DFT results

PET-MAD-S 1.6 (machine-learned potential) run on Ti6RuSi11 (space group P1), far configuration finished: energy of the pair relative to the two isolated defects = -0.335 eV
rev-vdW-DF2 run on BaSn2Te3 (space group Pmc2_1), neutral vacancy on the barium sublattice (V_Ba), 24-atom cell, chemical potentials of the pure elements (remark: doubtful: it includes the strain energy of another functional's geometry) finished: defect formation enthalpy ΔHf = 4.43 eV